According to HSE06 hybrid DFT, rhombohedral CaNa4P2 (R-3m, no. 166) has a theoretical minimum vertical gap between the valence and conduction bands of 1.62 eV.

At the PBEsol against the same mixture level, monoclinic VNaSiO5 (C2/c, no. 15) (compare: mixture) shows a PBEsol energy relative to the mixture of competing phases of 76 meV per atom.